{"compound": "monoclinic InBiSe3", "space_group": "P2_1/m, monoclinic", "method": "strained cells' levels (r2SCAN, without spin-orbit coupling)", "electron deformation potential [eV]": 2.2}
{"compound": "CaIr2P2", "space_group": "P3221", "system": "temperature: 600, bands: hse06", "method": "Boltzmann transport with scattering in proportion to the density of states (r2SCAN's bands fitted to HSE06's, with spin-orbit coupling)", "S (undoped, T = 600 K, τ⁻¹ ∝ DOS) [uV/K]": -134}
{"compound": "tetragonal W7Zr", "space_group": "P4/mmm, tetragonal", "method": "r2SCAN", "average interband ε2 from 800 to 2500 nm": 37.6, "average 700–1350 nm optical absorption per particle volume for a small spherical nanoparticle in water [μm² per μm³]": 4.2, "average 400–700 nm optical absorption per particle volume for a small spherical nanoparticle in water [μm² per μm³]": 11.3}
{"compound": "triclinic CoSbP2O8", "space_group": "P-1, triclinic", "method": "r2SCAN+U+rVV10", "formation enthalpy [eV per atom]": -2.03}
{"compound": "triclinic MoVFeO7", "space_group": "P-1, triclinic", "method": "r2SCAN+U", "remark": "without scattering by spins", "κph,a (300 K, r2SCAN+U BTE) [W m⁻¹ K⁻¹]": 1.84, "b-axis κL at 300 K from the phonon BTE with r2SCAN+U [W m⁻¹ K⁻¹]": 1.17, "lattice thermal conductivity along the c axis at 300 K (BTE, r2SCAN+U) [W m⁻¹ K⁻¹]": 1.56, "lattice thermal conductivity along the most conductive direction at 300 K (BTE, r2SCAN+U) [W m⁻¹ K⁻¹]": 1.99, "orientation-averaged κph at 300 K with all elements monoisotopic (Boltzmann transport, r2SCAN with a Hubbard U correction) [W m⁻¹ K⁻¹]": 1.53}
{"compound": "SrPtIn2", "space_group": "Cmcm", "method": "r2SCAN", "formation enthalpy [eV per atom]": -0.80}
{"compound": "orthorhombic GaCu3Tl2Se4", "space_group": "C222, orthorhombic", "method": "r2SCAN+rVV10", "volume per atom [A^3/atom]": 21.6}
{"compound": "monoclinic VMn2O5", "space_group": "C2/c, monoclinic", "method": "PBEsol+U, on the structure from r2SCAN+U, of the electrons alone, at long wavelengths", "refractive index anisotropy (Δn)": 0.344, "n": 2.589}
{"compound": "rhombohedral FeNb8", "space_group": "R-3, rhombohedral", "system": "wavelength: 633, thickness: 10", "method": "r2SCAN+rVV10", "minimum plasma energy over polarizations [eV]": 4.36, "middle principal plasma frequency normalised by the highest": 1, "reflectance at 633 nm [%]": 65, "plasmonic quality factor −ε1/ε2 at 633 nm": 0.37, "CIE L*": 83, "CIE a*": 1}
{"compound": "tetragonal Nb7BaO9", "space_group": "P4/mmm, tetragonal", "method": "r2SCAN", "middle principal plasma frequency normalised by the highest": 1, "solar absorptance αs (flat surface) [%]": 53, "daylight transmittance at a film thickness of 10 nm [%]": 33, "plasmonic quality factor −ε1/ε2 at 633 nm": 0.00, "reflectance at 633 nm [%]": 45, "reflectivity difference ΔR between polarisations at λ = 633 nm [points]": 14}
{"compound": "(100)-oriented cubic Be2IrTi surface", "space_group": "Fm-3m, cubic", "method": "r2SCAN", "electron work function [eV]": 4.54}
{"compound": "(010)-oriented triclinic RuCaO4 surface", "space_group": "P-1, triclinic", "method": "r2SCAN", "surface energy σ [J m-2]": 0.70}
{"compound": "rhombohedral TiSc4S8", "space_group": "R-3m, rhombohedral", "method": "r2SCAN, Reuss's bound at 300 K", "bulk modulus (Reuss bound) at 300 K calculated with r²SCAN [GPa]": 56.7}
{"compound": "orthorhombic Ta4SiC2", "space_group": "Cmcm, orthorhombic", "method": "r2SCAN", "intrinsic resistivity at 300 K [μΩ-cm]": 54.9}
{"compound": "CuNb2O6", "space_group": "Pbcn", "experiment": "CuNb2O6 (phase not stated): density = 5.6 g/cm³", "method": "r2SCAN+U", "ρ_calc [g/cc]": 5.63, "energy relative to competing phases [meV atom⁻¹]": -3}
{"compound": "tetragonal Mg4Te3Se", "space_group": "P-4m2, tetragonal", "method": "Boltzmann equation in r2SCAN", "ratio of coherence conductivity κc to total lattice thermal conductivity κL at 300 K (BTE with the r2SCAN functional) [%]": 0.53, "ratio of largest to smallest principal lattice thermal conductivity at 300 K from the phonon Boltzmann equation at the r²SCAN level": 1.24, "smallest eigenvalue of the κL tensor at 300 K (r2SCAN-BTE) [W m⁻¹ K⁻¹]": 10.08, "average phonon broadening relative to mode frequency at 300 K from the BTE with the r2SCAN functional [%]": 0.73, "isotropic average of the lattice thermal conductivity at 300 K at the r2SCAN level [W m⁻¹ K⁻¹]": 11.7}
{"compound": "Nd3Cu3Sb4", "space_group": "I-43d", "method": "HSEsol", "remark": "4f levels left out", "computed smallest direct band-gap energy Eg,dir [eV]": 0.55}
{"compound": "monoclinic Nb2O3", "space_group": "C2/c, monoclinic", "method": "r2SCAN", "mean O 1s core-level shift due to screening [eV]": 0.61}
{"compound": "hexagonal Hf5Sc", "space_group": "P-62m, hexagonal", "method": "the Boltzmann equation for a metal (on r2SCAN's electron-phonon coupling, with PBEsol's spin-orbit correction)", "r2SCAN electron mean free path at 300 K, including any spin-orbit correction [nm]": 5.2, "phonon-limited electrical resistivity at 300 K [μΩ-cm]": 39.19, "r2SCAN resistivity of a square wire of width 8 nm at 300 K, including any spin-orbit correction [μΩ-cm]": 56.2, "electron transport relaxation time τtr at 300 K (Drude model, r2SCAN, incl. any SOC correction) [fs]": 11.7, "r2SCAN electrical resistivity anisotropy ratio (max/min, including any SOC correction)": 1.14, "r2SCAN electron-phonon resistivity at 300 K in the lowest-resistivity direction, including any SOC correction [μΩ-cm]": 37.54}
{"compound": "orthorhombic PtSc4Te", "space_group": "Pnma, orthorhombic", "method": "r2SCAN", "transport spin polarization (negative if minority spins dominate) [%]": 0.00, "minimum plasma frequency over all directions [eV]": 1.01, "maximum plasma frequency over all directions [eV]": 3.48, "bulk resistivity times mean free path, ρ0λ [10⁻¹⁶ Ω m²]": 26.0, "ρλ along the best axis [10⁻¹⁶ Ω m²]": 10.5, "ρλ along the worst axis [10⁻¹⁶ Ω m²]": 99.0}
{"compound": "tetragonal Fe3Mn2Ge", "space_group": "I4_1/amd, tetragonal", "method": "r2SCAN", "ρ_calc [g/cc]": 7.65, "energy relative to competing phases [meV atom⁻¹]": 98, "cohesive energy per atom [eV per atom]": 4.05, "DOS(EF) [per eV per atom]": 0.51}
{"compound": "TaMnCo4", "space_group": "F-43m", "method": "r2SCAN", "largest site-resolved magnetic moment [μB]": 3.61, "saturation magnetization [T]": 1.47, "Fermi-level spin polarization magnitude [%]": 38, "energy of the lowest non-ferromagnetic order relative to the ferromagnetic state [meV per magnetic atom]": 81}
{"compound": "Ti5Si3N", "space_group": "P63/mcm", "method": "r2SCAN, from the Fermi surface", "mean plasma frequency [eV]": 2.57}
{"compound": "cubic GaIn3Rh4", "space_group": "Im-3m, cubic", "method": "r2SCAN+rVV10", "transport spin polarization (negative if minority spins dominate) [%]": 0.00, "rms electron velocity at the Fermi level [10⁵ m/s]": 4.87, "minimum plasma frequency over all directions [eV]": 4.88, "bulk resistivity times mean free path, ρ0λ [10⁻¹⁶ Ω m²]": 14.2, "ρλ along the best axis [10⁻¹⁶ Ω m²]": 14.2, "ρλ along the worst axis [10⁻¹⁶ Ω m²]": 14.2}